Formula	Space group	System	Method	Volume [Å³/atom]
Ca4S3Se	P4/mmm	at 0.5 GPa	r2SCAN+D4	23
intermetallic ScLa2Al2	No. 65	-	PBEsol	26
ordered Sr2.5Ca0.5Ga2As4	No. 5	-	HSE06	27
intermetallic PdCuZn	No. 107	-	r2SCAN+rVV10	13
SrMgAg5	I-4m2	+1.5% uniaxial strain along [001]	r2SCAN	21
S2 Sc2 Se1	No. 71	-	PET-MAD-S 1.6 (machine-learned potential)	23
CoSi	P63/mmc	-	LDA	12
InSnSb (indium tin antimonide)	No. 156	+0.75% strain applied along the [0001] axis	HSEsol+SOC	28